DFT results

Task: estimate the DFT (PBEsol) result for the band of the antisymmetric C-H stretch of CH3 bonded to C (one mode per cell) at the reacting site after the step Pt(MeCp)Me3 → Pt(MeCp)Me2* + Me* on Ir(111) (clean) (lateral cell size 1.0 nm²) (remark: not checked against measurements; other bonds also changed, which the equation doesn't show; the product may have lower forms).
Answer: infrared intensity I$_⊥$ (per cell, field perpendicular to the surface plane) 0.4 km/mol

Q: What does DFT (PBEsol) give for the band of the Si-O stretch of OH bonded to Si (mixed with the bend of OH bonded to Si; motion of the slab's own bonds; 5 modes per cell) at the reacting site before the step O-H* + BCl3 → O-BCl2* + HCl on α-cristobalite SiO$_2$(101) surface with 4.9 single silanol groups per nm² (lateral cell size 1.6 nm²) (remark: not checked against measurements; rough, from few k-points)?
A: The I$_{IR}$ per cell (in-plane, x + y) is 610 km/mol.

Q: What does DFT (PBEsol) give for the band of the scissor of CH2 bonded to C and N (mixed with the antisymmetric deformation of CH3 bonded to C; 2 modes per cell) at the reacting site before the step O-H* + O-SiH2(NEt2)* → (O)2SiH2* + HNEt2 (earlier: SiH2(NEt2)2 binds at O-H and loses NEt2 as HNEt2) on amorphous InGaZnO$_4$ slab bearing 6.9 OH per square nanometer of surface (lateral cell size 1.2 nm²) (remark: not checked against measurements; one small patch, and a learned potential made the glass; rough, from few k-points)?
A: The I$_{IR}$ per cell (in-plane, x + y) is 20 km/mol.

Q: What does rev-vdW-DF2 give for the band of the In-Cl stretch of Cl bonded to In (one mode per cell) at the reacting site after the step HfCl4 → HfCl3* + Cl* on bare InAs(110) surface (lateral cell size 1.6 nm²) (remark: not checked against measurements; the product may have lower forms)?
A: The infrared intensity I$_⊥$ (per cell, field perpendicular to the surface plane) is 5.1 km/mol.

Task: estimate the DFT (PBEsol) result for the band of the Si-H stretch of SiH bonded to two Si and Sn (one mode per cell) at the reacting site after the step H* + H* → H2(g) (at neighbouring atoms of two dimers in one row (Si-H and Sn-H)) on Si(001)-(2×1):H surface (lateral cell size 2.4 nm²) (remark: not checked against measurements; the product may have lower forms; rough, from few k-points).
Answer: I$_{IR}$ per cell (in-plane, x + y) 55 km/mol

Q: What does rev-vdW-DF2 give for the band of the C-C stretch of CH3 bonded to C (mixed with the rock of CH3 bonded to C; the lower in wavenumber of 2 such; one mode per cell) at the reacting site after the step OH* + EtSH → SEt* + H2O on ($\bar{1}$11) facet of monoclinic HfO$_2$ hydroxylated to 2.3 terminal and 2.3 bridging OH sites per nm² (lateral cell size 1.3 nm²) (remark: not checked against measurements; the product may have lower forms)?
A: The infrared intensity I$_⊥$ (per cell, field perpendicular to the surface plane) is 0.6 km/mol.

Task: estimate the DFT (PBEsol) result for the band of the antisymmetric deformation of CH3 bonded to Si (6 modes per cell) at the reacting site after the step SiMe3(NMe2) → SiMe3* + NMe2* on Al(111) (clean) (lateral cell size 1.1 nm²) (remark: not checked against measurements; the product may have lower forms).
Answer: infrared intensity I$_⊥$ (per cell, field perpendicular to the surface plane) 3.9 km/mol

Task: estimate the DFT (PBEsol) result for the band of the in-plane vibration of H bonded to three Rh (the lower in wavenumber of 2 such; one mode per cell) at the reacting site before the step NMe2* + H* → HNMe2 (earlier: HNMe2 dissociates at a bond to H) on Rh(111) (clean) (lateral cell size 1.0 nm²) (remark: not checked against measurements).
Answer: infrared intensity I$_⊥$ (per cell, field perpendicular to the surface plane) 0.0 km/mol